Simulation summary

amorphous In-Ga-Zn oxide (In:Ga:Zn = 2:1:2), Zn atom (neighbours O at 1.93, 1.96 and 2.01 Å; nearest metal Zn at 2.81 Å; 1.47 Å from the defect) with the most spin in its sphere at an O vacancy (charge +1; the missing O was bonded to 1 In and 3 Zn; nearest metals Zn at 1.5 Å, Zn at 2.1 Å, In at 2.5 Å, Zn at 3.5 Å and Ga at 3.6 Å) by HSE06 on r²SCAN geometries (remark: not checked against measurements; a learned potential made the glass; it may ionize in a larger cell; the isotropic part lacks core polarization; this form is never the stable one in HSE06) → zinc-67 isotropic hyperfine constant 397 MHz, ⁶⁷Zn hyperfine principal value (smallest in magnitude) 386 MHz, principal value of A(⁶⁷Zn) with the second-largest magnitude 387 MHz, principal ⁶⁷Zn hyperfine coupling constant of largest magnitude 420 MHz
amorphous In-Ga-Zn-O (In:Ga:Zn = 1:3:2), Zn atom (neighbours O at 1.90, 1.96, 2.02, 2.10 and 2.13 Å; nearest metal Ga at 2.73 Å; 3.67 Å from the defect) at interstitial H (charge 0; as H on metal; nearest metals Zn at 1.6 Å, In at 2.2 Å, Ga at 2.5 Å, Ga at 3.1 Å and Ga at 3.2 Å) by HSE06 on r²SCAN geometries (remark: a learned potential made the glass; the structure isn't a minimum in HSE06; the isotropic part lacks core polarization; this form is never the stable one in HSE06) → zinc-67 isotropic hyperfine constant -45.6 MHz, ⁶⁷Zn hyperfine principal value (smallest in magnitude) -33.0 MHz, principal value of A(⁶⁷Zn) with the second-largest magnitude -45.9 MHz, principal ⁶⁷Zn hyperfine coupling constant of largest magnitude -58.1 MHz
amorphous InGaZnO4 (cooled at 3 K/ps), metal with the most spin at interstitial H (charge 0; with a neutral H atom or a hole on O) by LAK on r²SCAN geometries (remark: a learned potential made the glass; the isotropic part lacks core polarization; such forms are almost never the stable ones; some sites ionize in HSE06) → isotropic ⁶⁷Zn hyperfine coupling (mean over 12 sites where that is Zn) -49.0 MHz, isotropic ⁶⁷Zn hyperfine coupling (lowest of 12 sites where that is Zn) -68.0 MHz, isotropic ⁶⁷Zn hyperfine coupling (highest of 12 sites where that is Zn) -17.0 MHz, scatter (1σ) of the isotropic ⁶⁷Zn hyperfine coupling (over 12 sites where that is Zn) 15 MHz
In-Zn-O in the amorphous phase (In:Zn at. ratio 1:5), Zn atom (neighbours O at 1.92, 1.93, 1.96 and 1.97 Å; nearest metal Zn at 2.79 Å; 3.03 Å from the defect) at interstitial H (charge 0; as H on metal; nearest metals Zn at 1.7 Å, Zn at 1.8 Å, Zn at 2.1 Å, Zn at 3.0 Å and Zn at 3.1 Å) by LAK on r²SCAN geometries (remark: a learned potential made the glass; the structure isn't a minimum in HSE06; the isotropic part lacks core polarization; this form is never the stable one in HSE06) → zinc-67 isotropic hyperfine constant -9.8 MHz, ⁶⁷Zn hyperfine principal value (smallest in magnitude) -6.9 MHz, principal value of A(⁶⁷Zn) with the second-largest magnitude -10.7 MHz, principal ⁶⁷Zn hyperfine coupling constant of largest magnitude -11.7 MHz
amorphous In-Ga-Zn oxide (In:Ga:Zn = 1:1:2), Zn atom (neighbours O at 1.81, 1.89 and 1.91 Å; nearest metal In at 2.99 Å; 3.75 Å from the defect) at an O vacancy holding one H (charge 0; as H on metal; the missing O was bonded to 3 In and 1 Zn; nearest metals Zn at 1.9 Å, In at 2.2 Å, In at 2.8 Å, In at 3.4 Å and Zn at 3.8 Å) by r2SCAN meta-GGA (remark: not checked against measurements; a learned potential made the glass; the isotropic part lacks core polarization; this form is never the stable one in HSE06) → zinc-67 isotropic hyperfine constant -19.5 MHz, ⁶⁷Zn hyperfine principal value (smallest in magnitude) -15.7 MHz, principal value of A(⁶⁷Zn) with the second-largest magnitude -19.3 MHz, principal ⁶⁷Zn hyperfine coupling constant of largest magnitude -23.5 MHz
Ga-Zn-O in the amorphous phase (Ga:Zn at. ratio 1:2), Zn atom (neighbours O at 1.90, 1.94 and 1.96 Å; nearest metal Ga at 2.97 Å; 3.85 Å from the defect) at an O vacancy (charge +1; the missing O was bonded to 1 Ga and 3 Zn; nearest metals Ga at 2.0 Å, Zn at 2.1 Å, Zn at 2.3 Å, Zn at 2.4 Å and Zn at 3.5 Å) by LAK on r²SCAN geometries (remark: not checked against measurements; a learned potential made the glass; the isotropic part lacks core polarization; this form is never the stable one in HSE06) → zinc-67 isotropic hyperfine constant 16.0 MHz, ⁶⁷Zn hyperfine principal value (smallest in magnitude) 15.4 MHz, principal value of A(⁶⁷Zn) with the second-largest magnitude 15.6 MHz, principal ⁶⁷Zn hyperfine coupling constant of largest magnitude 17.0 MHz
Ga-Zn-O in the amorphous phase (Ga:Zn at. ratio 1:5), Zn atom (neighbours O at 1.94, 1.96 and 1.98 Å; nearest metal Ga at 2.80 Å; 1.84 Å from the defect) at an O vacancy (charge +1; the missing O was bonded to 1 Ga and 3 Zn; nearest metals Ga at 1.7 Å, Zn at 1.8 Å, Zn at 2.8 Å, Zn at 2.8 Å and Zn at 3.1 Å) by r2SCAN meta-GGA (remark: not checked against measurements; a learned potential made the glass; the isotropic part lacks core polarization; this form is never the stable one in HSE06) → zinc-67 isotropic hyperfine constant 97.0 MHz, ⁶⁷Zn hyperfine principal value (smallest in magnitude) 85.0 MHz, principal value of A(⁶⁷Zn) with the second-largest magnitude 90.0 MHz, principal ⁶⁷Zn hyperfine coupling constant of largest magnitude 116 MHz
amorphous In-Ga-Zn-O (In:Ga:Zn = 1:1:4), Zn atom (neighbours O at 1.94, 1.96 and 1.98 Å; H at 1.79 Å; nearest metal Zn at 2.81 Å; 1.79 Å from the defect) at interstitial H (charge 0; as H on metal; nearest metals Zn at 1.8 Å, Zn at 1.8 Å, Ga at 3.1 Å, In at 3.1 Å and Zn at 3.2 Å) by HSE06 on r²SCAN geometries (remark: a learned potential made the glass; the structure isn't a minimum in HSE06; the isotropic part lacks core polarization; this form is never the stable one in HSE06) → zinc-67 isotropic hyperfine constant -38.4 MHz, ⁶⁷Zn hyperfine principal value (smallest in magnitude) -26.9 MHz, principal value of A(⁶⁷Zn) with the second-largest magnitude -40.2 MHz, principal ⁶⁷Zn hyperfine coupling constant of largest magnitude -48.2 MHz
amorphous In-Ga-Zn-O (In:Ga:Zn = 2:1:3), Zn atom (neighbours O at 1.87, 1.98, 1.98 and 2.06 Å; nearest metal Zn at 2.60 Å; 4.36 Å from the defect) at interstitial H (charge 0; as H on metal; nearest metals Zn at 1.7 Å, Zn at 1.8 Å, Zn at 2.1 Å, Zn at 3.5 Å and Ga at 3.5 Å) by r2SCAN meta-GGA (remark: a learned potential made the glass; the structure isn't a minimum in HSE06; the isotropic part lacks core polarization; this form is never the stable one in HSE06) → zinc-67 isotropic hyperfine constant -31.4 MHz, ⁶⁷Zn hyperfine principal value (smallest in magnitude) -26.2 MHz, principal value of A(⁶⁷Zn) with the second-largest magnitude -27.3 MHz, principal ⁶⁷Zn hyperfine coupling constant of largest magnitude -40.7 MHz
amorphous In-Ga-Zn-O (In:Ga:Zn = 2:1:1), Zn atom (neighbours O at 1.89, 1.90 and 1.97 Å; nearest metal In at 2.97 Å; 1.92 Å from the defect) at an O vacancy (charge +1; the missing O was bonded to 3 In and 1 Zn; nearest metals Zn at 1.9 Å, In at 2.0 Å, In at 2.4 Å, In at 2.7 Å and Zn at 3.5 Å) by LAK on r²SCAN geometries (remark: not checked against measurements; a learned potential made the glass; the isotropic part lacks core polarization; this form is never the stable one in HSE06) → zinc-67 isotropic hyperfine constant 37.4 MHz, ⁶⁷Zn hyperfine principal value (smallest in magnitude) 28.9 MHz, principal value of A(⁶⁷Zn) with the second-largest magnitude 31.1 MHz, principal ⁶⁷Zn hyperfine coupling constant of largest magnitude 52.1 MHz
In-Zn-O in the amorphous phase (In:Zn at. ratio 1:3), Zn atom (neighbours O at 1.95, 1.98 and 2.04 Å; nearest metal Zn at 2.81 Å; 1.84 Å from the defect) with the most spin in its sphere at an O vacancy (charge +1; the missing O was bonded to 2 In and 2 Zn; nearest metals Zn at 1.8 Å, In at 2.1 Å, Zn at 2.2 Å, In at 2.9 Å and Zn at 3.0 Å) by HSE06 on r²SCAN geometries (remark: not checked against measurements; a learned potential made the glass; it may ionize in a larger cell; the isotropic part lacks core polarization; this form is never the stable one in HSE06) → zinc-67 isotropic hyperfine constant 296 MHz, ⁶⁷Zn hyperfine principal value (smallest in magnitude) 287 MHz, principal value of A(⁶⁷Zn) with the second-largest magnitude 288 MHz, principal ⁶⁷Zn hyperfine coupling constant of largest magnitude 313 MHz
Ga-Zn-O in the amorphous phase (Ga:Zn at. ratio 1:1), Zn atom (neighbours O at 1.87, 1.92 and 1.97 Å; nearest metal Ga at 2.90 Å; 2.08 Å from the defect) at an O vacancy (charge +1; the missing O was bonded to 1 Ga and 2 Zn; nearest metals Ga at 1.8 Å, Zn at 2.1 Å, Zn at 2.2 Å, Ga at 2.9 Å and Ga at 3.3 Å) by HSE06 on r²SCAN geometries (remark: not checked against measurements; a learned potential made the glass; the isotropic part lacks core polarization; this form is never the stable one in HSE06) → zinc-67 isotropic hyperfine constant 172 MHz, ⁶⁷Zn hyperfine principal value (smallest in magnitude) 163 MHz, principal value of A(⁶⁷Zn) with the second-largest magnitude 165 MHz, principal ⁶⁷Zn hyperfine coupling constant of largest magnitude 189 MHz
In-Zn-O in the amorphous phase (In:Zn at. ratio 1:2), Zn atom (neighbours O at 1.96, 2.00, 2.00 and 2.02 Å; H at 1.76 Å; nearest metal Zn at 2.88 Å; 1.76 Å from the defect) at an O vacancy holding two H (charge +1; as two H on metals; the missing O was bonded to 2 In and 2 Zn; nearest metals Zn at 1.9 Å, In at 2.1 Å, In at 2.3 Å, Zn at 3.0 Å and Zn at 3.4 Å) by LAK on r²SCAN geometries (remark: a learned potential made the glass; the isotropic part lacks core polarization; this form is never the stable one in HSE06) → zinc-67 isotropic hyperfine constant -35.6 MHz, ⁶⁷Zn hyperfine principal value (smallest in magnitude) -17.6 MHz, principal value of A(⁶⁷Zn) with the second-largest magnitude -38.2 MHz, principal ⁶⁷Zn hyperfine coupling constant of largest magnitude -51.0 MHz
amorphous In-Ga-Zn-O (In:Ga:Zn = 1:2:1), Zn atom (neighbours O at 1.89, 1.89 and 1.91 Å; H at 1.86 Å; nearest metal Zn at 3.04 Å; 1.86 Å from the defect) at an O vacancy holding two H (charge +1; as H2; the missing O was bonded to 2 In, 1 Ga and 1 Zn; nearest metals Zn at 2.3 Å, In at 2.3 Å, In at 2.5 Å, Ga at 2.5 Å and In at 3.3 Å) by r2SCAN meta-GGA (remark: not checked against measurements; a learned potential made the glass; the isotropic part lacks core polarization; this form is never the stable one in HSE06) → zinc-67 isotropic hyperfine constant 60.3 MHz, ⁶⁷Zn hyperfine principal value (smallest in magnitude) 52.7 MHz, principal value of A(⁶⁷Zn) with the second-largest magnitude 54.5 MHz, principal ⁶⁷Zn hyperfine coupling constant of largest magnitude 73.6 MHz
amorphous In-Ga-Zn oxide (In:Ga:Zn = 3:1:2), Zn atom (neighbours O at 1.84, 1.93 and 1.95 Å; nearest metal Zn at 2.82 Å; 2.22 Å from the defect) at an O vacancy (charge +1; the missing O was bonded to 1 In, 1 Ga and 2 Zn; nearest metals In at 1.8 Å, Zn at 2.2 Å, Zn at 2.6 Å, Ga at 3.0 Å and Ga at 3.6 Å) by r2SCAN meta-GGA (remark: not checked against measurements; a learned potential made the glass; the isotropic part lacks core polarization; this form is never the stable one in HSE06) → zinc-67 isotropic hyperfine constant 17.5 MHz, ⁶⁷Zn hyperfine principal value (smallest in magnitude) 13.1 MHz, principal value of A(⁶⁷Zn) with the second-largest magnitude 15.5 MHz, principal ⁶⁷Zn hyperfine coupling constant of largest magnitude 23.9 MHz
amorphous In-Ga-Zn-O (In:Ga:Zn = 1:4:1), Zn atom (neighbours O at 1.82, 1.97 and 1.99 Å; nearest metal Zn at 2.78 Å; 2.02 Å from the defect) at an O vacancy (charge +1; the missing O was bonded to 1 Ga and 2 Zn; nearest metals Ga at 1.8 Å, Zn at 2.0 Å, Zn at 2.3 Å, Ga at 3.2 Å and Ga at 3.5 Å) by r2SCAN meta-GGA (remark: not checked against measurements; a learned potential made the glass; the isotropic part lacks core polarization; this form is never the stable one in HSE06) → zinc-67 isotropic hyperfine constant 56.8 MHz, ⁶⁷Zn hyperfine principal value (smallest in magnitude) 50.9 MHz, principal value of A(⁶⁷Zn) with the second-largest magnitude 55.9 MHz, principal ⁶⁷Zn hyperfine coupling constant of largest magnitude 63.6 MHz
amorphous In-Ga-Zn-O (In:Ga:Zn = 5:1:6), Zn atom (neighbours O at 1.95, 1.98 and 2.08 Å; nearest metal Zn at 2.77 Å; 1.77 Å from the defect) with the most spin in its sphere at an O vacancy (charge +1; the missing O was bonded to 1 In, 1 Ga and 2 Zn; nearest metals Zn at 1.8 Å, Zn at 1.8 Å, In at 2.6 Å, Ga at 2.9 Å and Zn at 3.5 Å) by r2SCAN meta-GGA (remark: not checked against measurements; a learned potential made the glass; it may ionize in a larger cell; the isotropic part lacks core polarization; this form is never the stable one in HSE06) → zinc-67 isotropic hyperfine constant 257 MHz, ⁶⁷Zn hyperfine principal value (smallest in magnitude) 247 MHz, principal value of A(⁶⁷Zn) with the second-largest magnitude 250 MHz, principal ⁶⁷Zn hyperfine coupling constant of largest magnitude 274 MHz